SnWMoTiS8 (P-1) | GGA-PBE (remark: doubtful: the cell and its end members may not have kept one structure) | excess enthalpy over a mechanical mixture of C2/m TiMo2SnS8 and C2/m TiW2SnS8: -1.754 meV atom⁻¹